{"formula": "bare monoclinic-phase ZrO2 (-111) substrate", "case": "surface Zr atom (bonded to 6 O and H; 1.3 Å below the adsorbate-free surface's top heavy atom) beside intact adsorbed HfCp(NMe2)3, adsorbed at an areal density of 0.75/nm²", "xc": "r2SCAN ΔSCF on r2SCAN+rVV10 geometries", "remark": "its lab check passed, but had no case like this; less sure, as electrons probably drifted into a level that the hole pulls down; less sure for a transition metal in a compound", "binding energy offset of the zirconium 3d5/2 photoemission peak from the substrate's own peak [eV]": 0.16, "final-state (screening) contribution to the Zr 3d5/2 binding energy shift from the substrate line [eV]": -0.11}
{"formula": "amorphous SiO2 surface with OH at an areal density of 4.1 nm⁻²", "case": "Zr atom (in ClZr; bonded to Cl, and to 3 O of the surface) of the adsorbed product of the step O-H* + (O)2ZrCl2* → (O)3ZrCl* + HCl (earlier: ZrCl4 binds at O-H and loses Cl as HCl, then the grafted group loses Cl as HCl to another O-H), adsorbed at an areal density of 0.69/nm²", "xc": "PBEsol ΔSCF on r2SCAN+rVV10 geometries", "remark": "not checked against measurements; one small patch, and a learned potential made the glass; the surface is metastable, as it has a lower form; the product may have lower forms; less sure for a transition metal in a compound", "Zr 3d5/2 binding energy shift relative to Zr bonded to 4 Cl in gas-phase ZrCl4 [eV]": -0.85}